## V3AuC (Pm-3m), 197Au Mössbauer spectroscopy
r2SCAN results
Au Mössbauer ΔE_Q: 0.12 mm/s
principal EFG component V_zz at the Au site: 1.16 ×10²¹ V/m²
EFG asymmetry (Au): 0.00

## SrAu2Zn4 (P42/mnm)
r2SCAN results
principal EFG component V_zz at the Au site: 31.5 ×10²¹ V/m²
EFG asymmetry (Au): 0.06